DFT results

* La2CoIr5Rh4 [Immm]: DFT (PBEsol) average distance from Co to its 8 nearest neighbors 2.545 Å
* Co3Fe2Si3 [No. 38]: DFT (PBEsol) average distance from Co to its 8 nearest neighbors 2.407 Å
* Co7Fe2Si3 [No. 71]: DFT (PBEsol) average distance from Co to its 8 nearest neighbors 2.400 Å
* Zr3Co2RhCu3Si6 [F222]: DFT (r2SCAN) average distance from Co to its 8 nearest neighbors 2.462 Å